Computed values

When CH<sub>3</sub>C(CH<sub>2</sub>)CH<sub>3</sub>(ads) → CH<sub>3</sub>C(CH)CH<sub>3</sub>(ads) + H(ads) on the W(110) surface is calculated with optB88-vdW//rev-vdW-DF2 (remark: the same calculation in rev-vdW-DF2 missed its lab check), the activation barrier from the adsorbed reactant is 0.47 eV and the energy of the transition state relative to the gas-phase reactant is -1.11 eV.